First-principles data

- a-GaZnO (Ga:Zn = 1:1), Ga atom (bonded to 4 O; 3.22 Å from the defect) at interstitial H (charge -1; as a hydroxyl; nearest metals Zn at 2.3 Å, Ga at 2.3 Å, Ga at 2.5 Å, Ga at 3.2 Å and Zn at 3.3 Å): LAK on r2SCAN geometries (remark: such values missed their lab check; a learned potential made the glass; it may ionize in a larger cell; metals trap two of the electrons, and in HSE06 such forms are almost never as stable as charge +1; includes a lasting rearrangement of the glass) ⁷¹Ga C_Q 9.6 MHz
- a-In–Ga–Zn–O with cation ratio In:Ga:Zn = 1:1:4, Ga atom (bonded to 4 O at 1.82 to 1.86 Å), defect-free, melt-quenched sample 3: r²SCAN (remark: such values missed their lab check; a learned potential made the glass) ⁷¹Ga C_Q 6.4 MHz, EFG tensor asymmetry 0.60
- a-In–Ga–Zn–O with cation ratio In:Ga:Zn = 1:3:2, Ga atom (bonded to 4 O; 3.69 Å from the defect) at an O vacancy holding two H (charge +2; as one H on metal and a hydroxyl; the missing O was bonded to 2 In, 1 Ga and 1 Zn; nearest metals Ga at 1.7 Å, In at 2.2 Å, Zn at 2.6 Å, In at 2.7 Å and Ga at 3.7 Å): LAK on r2SCAN geometries (remark: such values missed their lab check; a learned potential made the glass) ⁷¹Ga C_Q -18.5 MHz
- a-In–Ga–Zn–O with cation ratio In:Ga:Zn = 2:1:1, Ga atom (bonded to 4 O at 1.83 to 1.89 Å) (the 3rd highest in coupling of 3 such), defect-free, melt-quenched sample 6: HSE06 on r2SCAN geometries (remark: such values missed their lab check; a learned potential made the glass) ⁷¹Ga C_Q 10.1 MHz
- amorphous InGaZnO4, Ga atom (with a share of the trapped electrons; neighbours O at 1.90, 1.93 and 1.94 Å; nearest metal Zn at 2.49 Å; 3.8 Å from the defect) at an O vacancy (charge 0; the missing O was bonded to 2 Ga and 1 Zn; nearest metals Ga at 2.3 Å, Zn at 2.7 Å, Ga at 3.1 Å, Ga at 3.2 Å and Zn at 3.5 Å): LAK on r2SCAN geometries (remark: such values missed their lab check; a learned potential made the glass; includes a lasting rearrangement of the glass) ⁷¹Ga C_Q -25.4 MHz, EFG tensor asymmetry 0.22
- amorphous In-Ga-Zn oxide (In:Ga:Zn = 1:1:2), Ga atom (bonded to 4 O; 3.71 Å from the defect) at interstitial H (charge -1; as H on metal; nearest metals Zn at 1.5 Å, In at 2.0 Å, In at 3.3 Å, Zn at 3.6 Å and In at 3.7 Å): LAK on r2SCAN geometries (remark: such values missed their lab check; a learned potential made the glass; usually not the lowest form at this charge; includes a lasting rearrangement of the glass) ⁷¹Ga C_Q 11.8 MHz
- amorphous-phase Ga2O3, Ga atom (bonded to 5 O; 3.35 Å from the defect) at an O vacancy holding one H (charge +1; as H on metal; the missing O was bonded to 3 Ga; nearest metals Ga at 1.7 Å, Ga at 2.0 Å, Ga at 2.0 Å, Ga at 2.9 Å and Ga at 3.1 Å): LAK on r2SCAN geometries (remark: such values missed their lab check; a learned potential made the glass) ⁷¹Ga C_Q 21.2 MHz
- a-InGaO (In:Ga = 1:5), Ga atom (bonded to 4 O; 3.89 Å from the defect) at an O vacancy holding one H (charge +1; as H on metal; the missing O was bonded to 3 Ga; nearest metals Ga at 2.0 Å, Ga at 2.2 Å, Ga at 2.7 Å, Ga at 3.0 Å and Ga at 3.3 Å): HSE06 on r2SCAN geometries (remark: such values missed their lab check; a learned potential made the glass; includes a lasting rearrangement of the glass) ⁷¹Ga C_Q 19.5 MHz
- a-In–Ga–Zn–O with cation ratio In:Ga:Zn = 2:2:1, Ga atom (bonded to 5 O at 1.87 to 2.12 Å), defect-free, melt-quenched sample 6: LAK on r2SCAN geometries (remark: such values missed their lab check; a learned potential made the glass) ⁷¹Ga C_Q 16.2 MHz
- a-In–Ga–Zn–O with cation ratio In:Ga:Zn = 1:4:1, Ga atom (bonded to 4 O at 1.83 to 1.96 Å), defect-free, melt-quenched sample 2: HSE06 on r2SCAN geometries (remark: such values missed their lab check; a learned potential made the glass) ⁷¹Ga C_Q 23.3 MHz
- a-In–Ga–Zn–O with cation ratio In:Ga:Zn = 1:3:6, Ga atom (bonded to 4 O at 1.78 to 1.91 Å), defect-free, melt-quenched sample 2: r²SCAN (remark: such values missed their lab check; a learned potential made the glass) ⁷¹Ga C_Q 18.0 MHz, EFG tensor asymmetry 0.80
- amorphous In-Ga-Zn oxide (In:Ga:Zn = 1:2:1), Ga atom (with a share of the trapped electrons; neighbours O at 1.88, 1.88 and 1.89 Å; nearest metal In at 2.67 Å; 1.57 Å from the defect) at an O vacancy (charge 0; the missing O was bonded to 1 In, 2 Ga and 1 Zn; nearest metals Ga at 1.6 Å, In at 1.6 Å, Zn at 1.9 Å, Ga at 3.2 Å and Ga at 3.2 Å): HSE06 on r2SCAN geometries (remark: such values missed their lab check; a learned potential made the glass; includes a lasting rearrangement of the glass) ⁷¹Ga C_Q 7.2 MHz, EFG tensor asymmetry 0.37
- amorphous In-Ga oxide (In:Ga = 1:2), Ga atom (bonded to 4 O; to 5 O without the defect; 2.80 Å from the defect) at interstitial H (charge +1; as a hydroxyl; nearest metals Ga at 2.4 Å, In at 2.5 Å, Ga at 2.6 Å, In at 2.7 Å and Ga at 2.8 Å): LAK on r2SCAN geometries (remark: such values missed their lab check; a learned potential made the glass; the sign means little, as η is near 1) ⁷¹Ga C_Q -20.0 MHz
- a-GaZnO (Ga:Zn = 5:1), Ga atom (bonded to 5 O; 3.04 Å from the defect) at an O vacancy holding one H (charge -1; as H on metal; the missing O was bonded to 3 Ga; nearest metals Ga at 1.3 Å, Ga at 2.0 Å, Ga at 2.4 Å, Ga at 3.0 Å and Ga at 3.5 Å): HSE06 on r2SCAN geometries (remark: such values missed their lab check; a learned potential made the glass; metals trap two of the electrons, and in HSE06 such forms are almost never as stable as charge +1) ⁷¹Ga C_Q -23.1 MHz
- amorphous In-Ga-Zn oxide (In:Ga:Zn = 4:2:3), Ga atom (bonded to 4 O; 3.25 Å from the defect) at interstitial H (charge +1; as a hydroxyl; nearest metals Zn at 2.4 Å, Zn at 2.5 Å, Ga at 2.6 Å, In at 2.7 Å and In at 2.8 Å): r²SCAN (remark: such values missed their lab check; a learned potential made the glass; the sign means little, as η is near 1) ⁷¹Ga C_Q 22.6 MHz, EFG tensor asymmetry 1
- a-InGaO (In:Ga = 3:1), Ga atom (bonded to 5 O; 3.88 Å from the defect) at an O vacancy holding two H (charge 0; as two H on metals; the missing O was bonded to 1 In and 2 Ga; nearest metals Ga at 1.9 Å, Ga at 2.0 Å, In at 2.3 Å, In at 3.2 Å and Ga at 3.2 Å): r²SCAN (remark: such values missed their lab check; a learned potential made the glass) ⁷¹Ga C_Q 7.4 MHz, EFG tensor asymmetry 0.66
- a-In–Ga–Zn–O with cation ratio In:Ga:Zn = 5:1:3, Ga atom (bonded to 4 O; 3.51 Å from the defect) at interstitial H (charge -1; as H on metal; nearest metals Zn at 1.7 Å, Ga at 1.7 Å, Zn at 2.8 Å, Zn at 2.9 Å and Ga at 3.1 Å): LAK on r2SCAN geometries (remark: such values missed their lab check; a learned potential made the glass; usually not the lowest form at this charge; includes a lasting rearrangement of the glass) ⁷¹Ga C_Q -11.6 MHz
- amorphous In-Ga-Zn oxide (In:Ga:Zn = 5:1:6), Ga atom (bonded to 5 O at 1.84 to 2.12 Å), defect-free, quenched sample 1: HSE06 on r2SCAN geometries (remark: such values missed their lab check; a learned potential made the glass) ⁷¹Ga C_Q -23.4 MHz
- a-InGaO (In:Ga = 1:1), Ga atom (bonded to 5 O at 1.84 to 2.20 Å), defect-free, melt-quenched sample 3: LAK on r2SCAN geometries (remark: such values missed their lab check; a learned potential made the glass) ⁷¹Ga C_Q -18.8 MHz
- amorphous Ga-Zn oxide (Ga:Zn = 2:1), Ga atom (bonded to 4 O at 1.83 to 1.85 Å), defect-free, quenched sample 1: r²SCAN (remark: such values missed their lab check; a learned potential made the glass) ⁷¹Ga C_Q -10.9 MHz, EFG tensor asymmetry 0.38